r2SCAN (VASP) run on AlSb (F-43m), Li interstitial at the (111) intrinsic stacking fault, charge +1 finished: QTAIM charge of Li at the energetically most favorable site in the fault = 0.9 e, minimum Li–Al separation for the most stable site within the fault = 2.897 Å, Bader charge of Li far from the fault = 0.9 e, smallest lithium–antimony separation well away from the fault = 2.718 Å